crystal & system & theory & remark & displacement field D in the middle of the film [μC/cm2] \\
\hline
TiN/o-Hf$_{0.5}$Zr$_{0.5}$O$_{2}$/TiN stack in short circuit ((001)-oriented Pca2_1 film, N-terminated (111) electrodes) & 8 cation planes thick, ordered alloy, rock-salt TiN strained to fit the film, abrupt single-domain model, polarization counted from cubic fluorite, with 1 O added for each outermost cation at its top interface, polarized away from the top interface & r2SCAN+rVV10 & not checked against measurements; an electrode reconstructed; sensitive to spin & 60.8 \\